We ran r2SCAN+rVV10 on NaLi₂TaSe₄ (P4̄2m, #111) and found that its shear modulus is 3.5 GPa, its Young's modulus is 9.5 GPa, its Poisson ratio is 0.34, its density is 3.27 g/cm³, its hydrostatic bulk modulus is 9.8 GPa and its universal anisotropy index is 15.